## elemental silicon, substitutional Cd (Cd(Si)), charge 0, spin 1, about C3v symmetry, nucleus: Si with 4 Si at 2.36 Å, 3.73 Å from the atom with the most spin, mean of 6 alike
r2SCAN on HSE06 geometries results
remark: the ground state is unsure
net spin within the atom's Voronoi cell: 0.035 electrons

## 4H-carborundum, native C interstitial (C(i)), 4H polytype, charge -1, spin 1/2, about Cs symmetry, nucleus: Si with 4 C at 1.78 to 1.90 Å, 1.78 Å from the atom with the most spin, the lower in isotropic coupling's size of 2 such
r2SCAN on HSE06 geometries results
net spin within the atom's Voronoi cell: 0.007 electrons